DFT results

[r2SCAN molecular dynamics] cubic ordered Si0.5Ge0.5 (F-43m, No. 216), primary knock-on germanium atom, primary knock-on atom with 4 bonds to silicon, 0 K simulation cell of 144 atoms, launched roughly 3° off [111] and 68° from head-on toward a bonded neighbor, launch line passing 2.1 Å from the silicon atom 4.1 Å ahead (remark: not checked against measurements; from the kinematics of one head-on collision with a free atom): minimum incident Xe ion energy to transfer the threshold displacement energy (any surviving defect) = 13.6 eV, minimum incident electron energy to transfer the threshold displacement energy (any surviving defect) = 316 keV
[r2SCAN molecular dynamics] aluminum oxide (Al2O3), primary knock-on aluminum atom, corundum, CN = 6 (O), 190 atoms, 0 K, PKA direction [0.57 0.43 -1 -0.31], 3° off a PKA-to-ligand vector, impact parameter b = 0.1 Å to O 1.9 Å ahead (remark: this method missed its lab check in oxides; from the kinematics of one head-on collision with a free atom): minimum incident Xe ion energy to transfer the threshold displacement energy (any surviving defect) = 66.1 eV, minimum incident electron energy to transfer the threshold displacement energy (any surviving defect) = 344 keV